ScGeSe (#164) was studied in r2SCAN+rVV10, where its volumetric mass density equals 4.68 g/cm3, its E$_{hull}$ (compound itself excluded from the hull) equals 238 meV/atom, its cohesion energy equals 4.74 eV per atom and its total DOS at the Fermi energy equals 0.19 per eV per atom.
Within optB86b-vdW, Mg$_{2}$Al$_{2}$S$_{5}$ (#164) is found to have a volumetric mass density of 2.43 g/cm3 and an E$_{hull}$ (compound itself excluded from the hull) of 35 meV/atom.
The (110) face of SrCdAl$_{3}$ (#119) was studied in r²SCAN, where its γ$_{surf}$ equals 1.01 J/m².
The (104) face of MnFe$_{3}$Al$_{4}$ (#123) was studied in r²SCAN, where its work function Φ equals 4.61 eV.
Within HSE, Ag8Hg3Sn4ReSe16 (P1) is found to have a calculated smallest direct band-gap energy E$_{g}$,dir of 0.59 eV.
Within a fit to the RPA's screening (on r2SCAN's bands), As2Te2S (C2/m) is found to have a screening parameter μ of 1.20 Å⁻¹.
MgPd2 (Pnma) was studied in r²SCAN, where its heat of formation equals -0.59 eV per atom.
TiSn$_{2}$O$_{6}$ (#136) was studied in r²SCAN, where its hole polaron level above the VBM equals 1.41 eV and its hole self-trapping energy equals 0.31 eV.
Within r2SCANh, Sr$_{24}$Ti$_{7}$SnO$_{40}$ (#119) is found to have a volumetric mass density of 4.86 g/cm3 and an E$_{hull}$ (compound itself excluded from the hull) of 83 meV/atom.
MgBiSb (#129) was studied in r2SCAN+rVV10, where its magnetization M equals 0.00 μB per atom.
CsAuI2Br (I4/mmm) was studied in r2SCAN+rVV10, where its volumetric mass density equals 5.79 g/cm3, its E$_{hull}$ (compound itself excluded from the hull) equals -1 meV/atom and its cohesion energy equals 2.69 eV per atom.
Within r2SCAN+rVV10, La$_{3}$Zn$_{11}$ (#71) is found to have a volumetric mass density of 7.11 g/cm3, an E$_{hull}$ (compound itself excluded from the hull) of 22 meV/atom, a cohesion energy of 2.58 eV per atom and a total DOS at the Fermi energy of 0.48 per eV per atom.